Relaxed structures from a DFT study of interstitial Li at the P core of the 30° Shockley partial in InP (F-43m)

They can include metastable forms and reference structures, such as a clean host or a free molecule. Learned potentials proposed many of the starting structures, and made any amorphous part.

The defect in the dipole's cell (In288LiP288, net moment 1 μB), relaxed in r2SCAN:
577
Lattice="22.3452 -20.4671 0.9988 21.172 20.4671 -0.9253 0 0 16.707" pbc="T T T"
P 13.007 9.792 -0.409
In 27.551 7.218 -0.254
P 27.513 9.782 -0.254
In 15.434 10.632 -0.276
In 29.913 10.627 -0.338
P 17.894 6.386 -0.231
P 25.144 6.375 -0.195
In 20.311 7.225 -0.193
P 20.285 9.782 -0.206
In 22.697 10.629 -0.201
P 15.467 13.194 -0.248
P 22.702 13.188 -0.158
In 17.89 14.043 -0.169
In 25.104 14.046 -0.192
In 25.218 3.818 -0.137
P 17.965 16.6 -0.073
P 25.134 16.6 -0.103
In 15.809 0.427 0.023
In 22.94 0.414 0.02
In 20.387 17.472 -0.05
P 13.452 -0.448 0.078
In 27.997 -2.98 0.233
In 13.52 -2.989 0.281
P 32.976 -3.74 0.368
In 11.235 -6.552 0.491
In 32.95 -6.32 0.482
P 11.161 -4.008 0.519
P 8.739 -7.266 0.626
Li 8.766 -4.76 0.647
In 6.318 -2.921 0.761
In 35.416 -2.927 0.851
P 6.456 -0.389 0.933
In 4.099 0.467 1.007
P 42.959 -0.439 1.108
In 40.565 0.425 1.173
P 35.619 -0.395 1.284
P 4.409 3.007 1.253
In 6.865 3.822 1.316
P 6.925 6.385 1.424
In 35.928 3.882 1.521
P 35.973 6.434 1.561
In 9.363 7.204 1.61
P 11.885 2.925 1.715
P 33.522 3.127 1.691
In 31.146 7.285 1.704
P 31.133 9.838 1.736
In 11.795 10.674 1.661
P 9.904 -0.594 1.793
In 14.293 3.824 1.835
P 14.243 6.383 1.758
P 28.763 6.387 1.829
In 16.667 7.227 1.847
P 16.654 9.786 1.822
In 26.303 10.611 1.847
P 19.18 2.974 1.948
In 28.826 3.824 1.888
P 21.521 6.373 1.902
In 23.932 7.216 1.894
P 23.897 9.773 1.885
In 19.072 10.632 1.881
P 19.092 13.191 1.922
P 26.278 13.169 1.888
In 21.503 14.046 1.94
P 31.264 -0.454 1.977
P 26.427 2.969 1.956
In 21.592 3.817 1.965
P 21.565 16.603 2.036
In 23.97 17.48 2.011
P 24.176 -0.442 2.104
In 12.194 0.402 2.13
In 19.336 0.424 2.121
In 26.576 0.414 2.068
P 16.935 -0.427 2.165
P 19.531 -17.483 2.302
In 21.937 -16.619 2.255
P 22.009 -14.061 2.338
In 24.425 -13.21 2.344
In 21.998 -6.392 2.336
P 21.928 -3.837 2.256
In 17.086 -2.978 2.287
In 24.342 -2.993 2.266
In 33.508 0.659 2.333
In 17.203 -13.195 2.4
P 24.448 -10.651 2.372
P 17.205 -10.64 2.427
In 19.614 -9.794 2.376
In 26.869 -9.807 2.416
P 19.586 -7.238 2.354
P 26.858 -7.248 2.383
In 14.762 -6.396 2.444
P 14.684 -3.841 2.386
P 29.233 -3.838 2.354
In 31.653 -2.951 2.392
In 29.28 -6.395 2.458
P 31.729 -10.685 2.558
In 12.384 -9.828 2.568
P 12.369 -7.276 2.62
P 34.164 -7.217 2.598
In 10.003 -2.965 2.624
In 7.497 -6.48 2.786
In 36.598 -6.398 2.828
P 7.582 -3.898 2.773
P 36.659 -3.839 2.921
In 39.105 -3.008 3.022
In 7.872 0.422 2.973
P 2.974 -0.431 3.106
P 39.37 -0.46 3.243
In 0.585 0.438 3.166
In 36.979 0.371 3.354
P 8.117 2.954 3.411
P 37.1 2.956 3.574
In 10.579 3.729 3.738
P 10.584 6.315 3.724
In 34.777 7.263 3.667
In 32.379 3.985 3.806
P 32.345 6.516 3.796
In 12.999 7.214 3.828
P 13.006 9.789 3.77
In 29.925 10.639 3.845
P 17.886 6.374 3.948
In 27.554 7.228 3.92
P 27.522 9.786 3.924
In 15.43 10.637 3.9
P 15.455 13.201 3.929
P 15.525 2.97 3.961
P 30.035 2.967 3.963
In 17.95 3.816 4.021
In 25.216 3.818 4.036
P 25.149 6.376 3.979
In 20.305 7.219 3.985
P 20.283 9.778 3.97
In 22.696 10.628 3.979
P 22.705 13.188 4.02
In 17.879 14.042 4.012
In 25.108 14.048 3.997
In 30.123 0.386 4.105
P 22.813 2.968 4.06
P 17.944 16.599 4.117
P 25.184 16.608 4.066
In 20.363 17.468 4.134
P 27.733 -0.452 4.194
P 20.578 -0.438 4.194
In 15.667 0.424 4.226
In 22.973 0.416 4.182
P 23.131 -17.472 4.342
In 25.552 -16.609 4.347
In 20.715 -2.989 4.337
P 13.236 -0.432 4.344
In 18.318 -16.63 4.399
P 25.631 -14.052 4.437
In 20.799 -13.21 4.432
P 23.21 -7.243 4.432
In 18.383 -6.393 4.445
P 18.312 -3.84 4.365
P 25.565 -3.847 4.373
In 27.984 -2.995 4.416
P 18.391 -14.067 4.475
In 28.058 -13.209 4.501
P 20.816 -10.65 4.462
P 28.093 -10.646 4.517
In 16.006 -9.8 4.525
In 23.23 -9.801 4.456
P 15.979 -7.248 4.514
In 25.63 -6.402 4.459
P 32.99 -3.729 4.542
In 13.496 -2.975 4.479
P 13.606 -10.66 4.625
In 30.521 -9.796 4.626
P 30.534 -7.222 4.565
In 11.129 -6.378 4.686
In 32.953 -6.312 4.657
P 11.093 -3.801 4.745
P 8.745 -7.274 4.827
In 6.42 -3 4.929
In 35.456 -2.97 5.022
P 6.663 -0.445 5.072
In 33.593 0.652 5.131
In 4.246 0.436 5.17
P 42.882 -0.441 5.299
In 40.491 0.428 5.377
P 4.436 2.989 5.424
P 35.839 -0.472 5.486
In 6.875 3.833 5.484
P 6.928 6.392 5.595
In 35.954 3.89 5.679
P 35.981 6.438 5.742
In 9.364 7.209 5.782
In 11.795 10.676 5.837
P 11.835 2.888 5.914
P 33.565 3.104 5.863
P 14.228 6.359 5.94
In 31.141 7.287 5.906
P 31.133 9.831 5.921
In 14.27 3.792 6.023
In 28.814 3.826 6.03
P 28.757 6.387 6.002
In 16.654 7.214 6.023
P 16.647 9.776 5.996
In 26.307 10.616 6.022
P 19.191 2.975 6.121
P 26.418 2.968 6.129
In 21.602 3.819 6.14
P 21.526 6.375 6.077
In 23.937 7.217 6.067
P 23.901 9.774 6.062
In 19.067 10.624 6.056
P 19.09 13.183 6.095
P 26.297 13.171 6.067
In 21.502 14.044 6.114
P 31.469 -0.382 6.18
P 21.573 16.601 6.2
In 23.981 17.48 6.17
P 16.979 -0.438 6.269
P 24.15 -0.447 6.293
In 19.37 0.425 6.261
In 26.539 0.413 6.268
In 21.921 -16.615 6.435
P 21.925 -3.84 6.439
In 24.338 -2.996 6.446
P 19.512 -17.48 6.48
P 22.002 -14.057 6.516
In 24.416 -13.199 6.523
P 24.447 -10.641 6.549
P 19.586 -7.239 6.537
In 21.997 -6.394 6.517
P 14.725 -3.863 6.531
P 29.259 -3.815 6.527
In 17.114 -2.988 6.45
In 12.1 0.399 6.527
In 17.21 -13.192 6.575
P 17.207 -10.638 6.609
In 19.615 -9.794 6.555
In 26.871 -9.797 6.596
P 26.867 -7.236 6.56
In 14.768 -6.415 6.604
In 29.291 -6.377 6.633
In 31.682 -2.907 6.568
P 31.729 -10.682 6.733
In 12.383 -9.839 6.71
P 12.372 -7.292 6.709
P 34.161 -7.217 6.775
In 7.524 -6.455 6.925
In 9.932 -3.097 6.938
In 36.594 -6.401 7.017
P 7.534 -3.91 7.007
P 36.646 -3.844 7.129
In 39.084 -2.993 7.211
P 2.979 -0.428 7.222
In 0.59 0.439 7.297
In 7.665 0.444 7.268
P 39.308 -0.442 7.466
In 36.917 0.452 7.608
P 8.085 2.965 7.592
P 9.928 -0.624 7.742
P 37.099 3.007 7.765
In 34.766 7.268 7.843
In 10.561 3.743 7.936
P 10.573 6.323 7.902
P 13.005 9.79 7.945
In 32.366 3.896 7.955
P 32.356 6.45 7.964
In 12.995 7.216 8.006
In 29.91 10.635 8.017
P 15.556 2.975 8.133
P 29.998 2.998 8.129
P 17.894 6.387 8.122
In 27.55 7.213 8.099
P 20.283 9.781 8.147
P 27.515 9.771 8.1
In 15.433 10.63 8.077
P 15.464 13.192 8.105
In 30.177 0.45 8.211
P 22.814 2.967 8.24
In 17.969 3.835 8.191
In 25.219 3.816 8.216
P 25.143 6.372 8.158
In 20.312 7.225 8.16
In 22.695 10.627 8.153
P 22.697 13.184 8.196
In 17.886 14.042 8.185
In 25.101 14.035 8.163
P 25.133 16.59 8.249
P 27.783 -0.436 8.341
P 17.964 16.599 8.281
In 20.386 17.47 8.306
P 20.548 -0.434 8.381
In 15.862 0.441 8.369
In 22.949 0.413 8.37
P 23.132 -17.473 8.51
In 25.555 -16.61 8.51
P 25.575 -3.838 8.549
In 20.711 -2.985 8.518
P 13.524 -0.483 8.453
In 18.329 -16.619 8.586
P 25.63 -14.053 8.606
In 20.801 -13.205 8.613
P 20.82 -10.646 8.641
In 23.234 -9.797 8.636
P 23.217 -7.239 8.61
In 18.372 -6.392 8.624
In 25.635 -6.394 8.636
P 18.307 -3.837 8.551
In 13.558 -3.034 8.636
In 27.996 -2.981 8.586
P 18.394 -14.058 8.656
In 28.058 -13.215 8.677
P 28.091 -10.65 8.694
In 15.993 -9.802 8.704
P 15.966 -7.246 8.695
P 30.529 -7.224 8.743
P 32.975 -3.739 8.721
P 13.584 -10.644 8.802
In 30.518 -9.797 8.802
In 11.184 -6.572 8.841
In 32.949 -6.319 8.835
P 11.237 -4.057 8.855
P 8.744 -7.29 8.982
In 6.348 -3.003 9.104
In 35.416 -2.927 9.205
P 6.391 -0.445 9.267
In 4.057 0.472 9.367
P 42.947 -0.44 9.469
In 40.556 0.426 9.53
P 35.619 -0.395 9.638
P 4.407 3.006 9.607
In 6.862 3.832 9.674
P 6.922 6.39 9.78
In 35.927 3.882 9.877
P 35.972 6.433 9.918
P 9.982 -0.633 9.989
P 33.521 3.127 10.047
In 9.36 7.211 9.965
In 11.795 10.675 10.015
P 11.895 2.926 10.061
P 14.245 6.385 10.111
In 31.147 7.277 10.058
P 31.135 9.824 10.086
In 14.306 3.827 10.19
In 28.826 3.821 10.242
P 28.763 6.382 10.182
In 16.669 7.229 10.201
In 23.937 7.221 10.246
P 16.654 9.787 10.176
P 23.904 9.778 10.237
In 19.073 10.633 10.234
In 26.31 10.623 10.193
P 26.307 13.18 10.233
P 31.263 -0.453 10.332
P 19.188 2.977 10.299
P 26.427 2.968 10.309
In 21.599 3.822 10.317
P 21.526 6.377 10.255
P 19.09 13.191 10.275
In 21.502 14.045 10.292
In 26.576 0.413 10.423
P 21.569 16.602 10.39
In 23.977 17.473 10.363
P 16.969 -0.43 10.509
P 24.176 -0.442 10.46
In 12.262 0.414 10.456
In 19.362 0.428 10.471
In 21.932 -16.617 10.611
P 21.929 -3.837 10.615
In 17.115 -2.981 10.641
In 24.343 -2.993 10.622
P 19.526 -17.482 10.657
P 22.005 -14.059 10.694
In 24.421 -13.208 10.7
P 24.445 -10.649 10.727
In 19.613 -9.794 10.731
P 19.587 -7.238 10.71
P 26.856 -7.245 10.738
In 21.999 -6.391 10.691
P 14.726 -3.858 10.742
P 29.232 -3.837 10.708
In 31.652 -2.951 10.746
In 33.508 0.659 10.69
In 17.203 -13.195 10.755
P 17.205 -10.64 10.783
In 26.866 -9.804 10.773
In 14.765 -6.411 10.793
In 29.279 -6.394 10.812
In 9.974 -3.095 10.828
P 31.727 -10.681 10.911
In 12.383 -9.835 10.918
P 12.371 -7.288 10.955
P 34.163 -7.216 10.952
In 7.533 -6.436 11.069
P 7.57 -3.886 11.14
In 36.597 -6.398 11.182
In 7.833 0.428 11.19
P 36.658 -3.839 11.275
In 39.105 -3.008 11.376
P 2.961 -0.437 11.468
In 0.576 0.438 11.524
P 39.367 -0.46 11.601
In 36.977 0.372 11.71
P 8.142 2.931 11.742
P 37.098 2.956 11.93
In 34.777 7.264 12.023
In 10.604 3.736 12.095
P 10.585 6.319 12.072
P 13.007 9.791 12.122
In 32.379 3.985 12.163
P 32.345 6.516 12.153
In 13.003 7.217 12.183
In 29.924 10.644 12.181
P 15.537 2.977 12.313
P 30.035 2.967 12.318
P 17.892 6.379 12.301
P 25.15 6.377 12.332
In 20.31 7.224 12.338
In 27.555 7.229 12.271
P 20.287 9.782 12.323
P 27.523 9.788 12.273
In 15.432 10.639 12.254
In 22.699 10.632 12.328
P 15.456 13.202 12.283
In 25.115 14.051 12.327
P 22.814 2.97 12.415
In 17.96 3.823 12.373
In 25.216 3.819 12.39
P 22.711 13.192 12.369
In 17.881 14.043 12.366
P 25.193 16.611 12.425
P 27.732 -0.451 12.55
In 22.974 0.418 12.539
In 30.122 0.386 12.46
P 17.946 16.6 12.471
In 20.365 17.467 12.486
P 13.286 -0.439 12.643
P 20.58 -0.436 12.556
In 15.701 0.431 12.559
P 23.13 -17.472 12.696
In 25.551 -16.61 12.703
P 18.315 -3.839 12.733
P 25.564 -3.845 12.73
In 20.718 -2.987 12.697
In 18.316 -16.629 12.755
P 18.39 -14.066 12.831
P 25.63 -14.053 12.791
In 20.798 -13.209 12.788
P 20.815 -10.649 12.818
In 23.229 -9.799 12.812
P 23.209 -7.242 12.788
In 18.383 -6.392 12.8
In 25.629 -6.401 12.816
In 13.498 -2.985 12.802
In 27.984 -2.994 12.772
In 28.057 -13.209 12.86
P 28.092 -10.646 12.871
In 16.006 -9.8 12.882
P 15.98 -7.248 12.87
P 30.534 -7.222 12.919
P 32.99 -3.728 12.895
P 13.606 -10.658 12.98
In 30.52 -9.795 12.981
In 11.133 -6.379 13.012
In 32.953 -6.312 13.011
P 11.09 -3.805 13.007
P 8.745 -7.269 13.138
In 6.425 -2.98 13.251
In 35.456 -2.97 13.376
P 6.713 -0.432 13.371
In 4.279 0.433 13.5
In 33.592 0.653 13.488
P 42.883 -0.442 13.659
In 40.493 0.428 13.733
P 35.837 -0.472 13.842
P 4.447 2.986 13.772
In 6.891 3.812 13.832
P 6.936 6.377 13.941
In 35.953 3.891 14.034
P 35.981 6.441 14.098
In 9.369 7.205 14.137
P 33.565 3.104 14.219
In 11.795 10.676 14.19
P 11.861 2.912 14.251
P 14.237 6.37 14.292
In 31.14 7.296 14.259
P 16.652 9.783 14.349
P 31.131 9.846 14.267
In 14.283 3.805 14.376
In 28.814 3.829 14.385
P 21.526 6.375 14.431
P 28.757 6.392 14.355
In 16.661 7.223 14.376
In 23.936 7.216 14.42
P 23.899 9.774 14.414
In 19.072 10.629 14.409
In 26.305 10.61 14.368
P 19.096 13.188 14.448
P 26.281 13.168 14.413
P 31.469 -0.382 14.535
P 19.189 2.976 14.477
P 26.418 2.97 14.483
In 21.6 3.819 14.495
In 21.508 14.047 14.464
In 23.983 17.487 14.519
P 16.963 -0.432 14.632
In 19.358 0.425 14.62
In 26.538 0.415 14.623
P 21.577 16.605 14.554
P 24.148 -0.445 14.652
P 19.513 -17.481 14.833
In 21.923 -16.615 14.789
P 21.924 -3.838 14.799
In 17.091 -2.982 14.805
In 24.337 -2.995 14.803
In 12.059 0.39 14.751
P 22.002 -14.057 14.87
In 17.21 -13.19 14.932
In 24.417 -13.199 14.877
P 24.448 -10.641 14.902
In 19.615 -9.792 14.911
P 19.583 -7.236 14.894
P 26.868 -7.236 14.914
In 21.995 -6.392 14.873
P 14.693 -3.85 14.889
P 29.26 -3.815 14.882
In 31.682 -2.907 14.922
P 17.206 -10.636 14.966
In 26.872 -9.797 14.951
In 14.769 -6.403 14.955
In 29.292 -6.378 14.988
P 31.73 -10.686 15.086
In 12.384 -9.828 15.063
P 12.371 -7.278 15.05
P 34.161 -7.217 15.128
In 7.498 -6.479 15.21
In 9.966 -3.003 15.168
In 36.595 -6.401 15.371
P 7.543 -3.894 15.36
P 36.647 -3.844 15.482
In 39.085 -2.993 15.564
P 3.012 -0.423 15.564
In 0.615 0.438 15.646
In 7.738 0.428 15.586
P 39.309 -0.442 15.821
P 10.007 -0.596 15.926
P 8.098 2.96 15.943
In 36.918 0.452 15.962
P 37.1 3.007 16.118
In 34.765 7.275 16.197
In 10.571 3.732 16.281
In 32.365 3.901 16.309
P 10.579 6.318 16.254
P 32.354 6.458 16.318
In 12.997 7.218 16.358
P 15.549 2.971 16.489
P 29.999 3.001 16.483
In 17.96 3.831 16.547
In 30.177 0.452 16.564
P 22.812 2.968 16.595
P 20.536 -0.432 16.74
P 27.784 -0.435 16.695
P 23.14 -17.473 16.861
In 18.331 -16.62 16.94
In 25.564 -16.613 16.86
P 18.29 -3.831 16.906
P 25.577 -3.838 16.903
In 20.698 -2.984 16.872
P 18.396 -14.059 17.01
P 25.635 -14.056 16.956
In 20.803 -13.205 16.967
In 28.066 -13.224 17.026
P 28.094 -10.657 17.045
P 20.821 -10.647 16.994
In 23.235 -9.797 16.99
P 23.217 -7.24 16.963
In 18.367 -6.386 16.979
In 25.636 -6.395 16.989
In 15.992 -9.794 17.059
P 15.958 -7.237 17.051
P 30.53 -7.227 17.096
P 13.581 -10.634 17.157
In 30.52 -9.801 17.155
